Computed values

BaAs2 (space group Pc) was studied in r²SCAN, where its enthalpy of formation equals -0.98 eV atom⁻¹.
Within r²SCAN, MgV3O9 (space group C2/c) is found to have an enthalpy of formation of -2.39 eV atom⁻¹.
Within HSE06, colquiriite-type LiCaGaF6 is found to have an enthalpy of formation of -3.32 eV atom⁻¹.
Ca2NiWO6 (space group P21/c) was studied in r2SCAN+U, where its enthalpy of formation equals -2.63 eV atom⁻¹.
Within r2SCAN+rVV10, HfZr2Rh3 (space group Cmcm, no. 63) is found to have an enthalpy of formation of -0.86 eV atom⁻¹.
Within r2SCAN+rVV10, Mn2Ga2S5 (space group P-3m1) is found to have an enthalpy of formation of -0.94 eV atom⁻¹.
Within r²SCAN, CuAs (space group P6_3/mmc, no. 194) is found to have an enthalpy of formation of 0.06 eV atom⁻¹.
spinel CdRh2O4 was studied in r²SCAN, where its enthalpy of formation equals -1.05 eV atom⁻¹.
MgCl2·H2O (space group Pnma, no. 62) was studied in r2SCAN+rVV10, where its enthalpy of formation equals -1.70 eV atom⁻¹. Experimentally, it has a formation enthalpy of -231.03 kcal/mol for MgCl2(H2O)1 (298 K).
Within r²SCAN, LiPdPt6 (space group Fm-3m, no. 225) is found to have an enthalpy of formation of -0.27 eV atom⁻¹.
Sr7LaBi16O48 (space group P-31m, no. 162) was studied in HSE06, where its enthalpy of formation equals -1.33 eV atom⁻¹.
CaF2-type NiSi2 was studied in revTPSS, where its enthalpy of formation equals -0.43 eV atom⁻¹. Measurements on it find a formation enthalpy of -87 kJ/mol.